We ran r2SCAN on Co4GeAs3 [Pm] and found that its stiffness coefficient c46 is 0.0 GPa.
When Ba2As2Se5 [P21] is calculated with r2SCAN+rVV10, the stiffness coefficient c44 is 17.1 GPa, the stiffness coefficient c55 is 23.5 GPa, the stiffness coefficient c66 is 18.5 GPa, the stiffness coefficient c15 is -2.6 GPa, the stiffness coefficient c25 is -0.3 GPa and the stiffness coefficient c35 is -0.3 GPa.
We ran r2SCAN on Ag3SbF12 [P-1] and found that its stiffness coefficient c11 is 32.4 GPa, its stiffness coefficient c12 is 27.2 GPa, its stiffness coefficient c13 is 1.9 GPa, its stiffness coefficient c22 is 46.4 GPa, its stiffness coefficient c23 is 7.4 GPa and its stiffness coefficient c33 is 67.9 GPa.
We ran r2SCAN on Ag1 Al1 Sc1 [P-6m2] and found that its stiffness coefficient c11 is 185 GPa, its stiffness coefficient c12 is 60.4 GPa, its stiffness coefficient c13 is 55.4 GPa, its stiffness coefficient c33 is 119 GPa and its stiffness coefficient c44 is 48.8 GPa.
When YGeF7 [P21/c] is calculated with r2SCAN, the stiffness coefficient c11 is 127 GPa, the stiffness coefficient c12 is 36.2 GPa, the stiffness coefficient c13 is 49.9 GPa, the stiffness coefficient c22 is 85.1 GPa, the stiffness coefficient c23 is 43.7 GPa and the stiffness coefficient c33 is 123 GPa.
When H8 Li1 N1 O8 P2 [P21/c] is calculated with r2SCAN+rVV10, the stiffness coefficient c46 is -4.3 GPa.
When O9 Ta3 Y1 [P1] is calculated with r2SCAN, the stiffness coefficient c44 is 54.0 GPa, the stiffness coefficient c55 is 54.7 GPa, the stiffness coefficient c66 is 116 GPa, the stiffness coefficient c14 is 5.4 GPa, the stiffness coefficient c15 is -1.0 GPa and the stiffness coefficient c16 is -8.0 GPa.
When C15H18N2 [P-1] is calculated with r2SCAN+rVV10, the stiffness coefficient c24 is -3.1 GPa, the stiffness coefficient c25 is 1.5 GPa, the stiffness coefficient c26 is -0.9 GPa, the stiffness coefficient c34 is -3.8 GPa, the stiffness coefficient c35 is -1.4 GPa and the stiffness coefficient c36 is 0.4 GPa.
When C1 S3 Ti3 [P21/m] is calculated with r2SCAN, the stiffness coefficient c44 is 72.4 GPa, the stiffness coefficient c55 is 59.0 GPa, the stiffness coefficient c66 is 73.3 GPa, the stiffness coefficient c15 is 0.1 GPa, the stiffness coefficient c25 is 0.5 GPa and the stiffness coefficient c35 is 1.7 GPa.
When Cu1 F8 Mn1 Na2 [C2/m] is calculated with r2SCAN+U, the stiffness coefficient c11 is 69.5 GPa, the stiffness coefficient c12 is 8.2 GPa, the stiffness coefficient c13 is 15.5 GPa, the stiffness coefficient c22 is 129 GPa, the stiffness coefficient c23 is 47.6 GPa and the stiffness coefficient c33 is 114 GPa.
When Hf4Cu2AsP [Pm] is calculated with r2SCAN, the stiffness coefficient c44 is 136 GPa, the stiffness coefficient c55 is 87.7 GPa, the stiffness coefficient c66 is 101 GPa, the stiffness coefficient c15 is -6.1 GPa, the stiffness coefficient c25 is 8.6 GPa and the stiffness coefficient c35 is -12.9 GPa.
When Ca2CrTa2O8 [P-1] is calculated with r2SCAN+U, the stiffness coefficient c11 is 247 GPa, the stiffness coefficient c12 is 107 GPa, the stiffness coefficient c13 is 70.1 GPa, the stiffness coefficient c22 is 146 GPa, the stiffness coefficient c23 is 60.1 GPa and the stiffness coefficient c33 is 133 GPa.
When B5 Y2 [P21/c] is calculated with r2SCAN, the stiffness coefficient c46 is -7.8 GPa.
When Ta3Mo5 [Im-3m] is calculated with r2SCAN, the stiffness coefficient c11 is 442 GPa, the stiffness coefficient c12 is 158 GPa and the stiffness coefficient c44 is 80.4 GPa.
We ran r2SCAN on Cu2 Mg1 O4 [I41/a] and found that its stiffness coefficient c16 is 20.0 GPa.
We ran r2SCAN+rVV10 on Au2 Ba1 Ge1 Se2 Te2 [C2] (remark: elastically unstable) and found that its stiffness coefficient c11 is 54.0 GPa, its stiffness coefficient c12 is 22.1 GPa, its stiffness coefficient c13 is 26.0 GPa, its stiffness coefficient c22 is 37.3 GPa, its stiffness coefficient c23 is 20.2 GPa and its stiffness coefficient c33 is 62.5 GPa.